Simulation summary

Task: estimate the PBEsol result for Zr3CuAu2Ga3Sn3 (space group P-1) (biaxial ε_∥ = -1%, (010) plane) (remark: without LO-TO splitting).
Answer: maximum zone-center phonon frequency (no LO-TO splitting) 229 cm^-1

Task: estimate the r2SCAN result for Co2RhNi3Zn6 (space group Immm).
Answer: electronic DOS in a window of about ±0.4 eV centered on the Fermi energy 0.583 states/eV per atom

Q: What does r2SCAN0 give for SrThF6 (space group R-3)?
A: The computed band-gap energy is 9.91 eV.

Q: What does SCAN give for Mo3Al5 (space group Fmm2)?
A: The electronic DOS in a window of about ±0.2 eV centered on the Fermi energy is 0.593 states/eV per atom.